| Compound | Symmetry | System | Theory | Remark | Result |
|---|---|---|---|---|---|
| rhombohedral InGaSe₃ | R3m, no. 160 | isolated sheet, 2 layers | PBE+D3(BJ) | doubtful | DOS near EF (about ±0.2 eV) 0.081 states/eV per atom |
| monoclinic Zr₄CN₃(010) | C2/m, no. 12 | 6.5 Å film | SevenNet-0 (machine-learned potential) | - | E_surf 2.3 J/m² |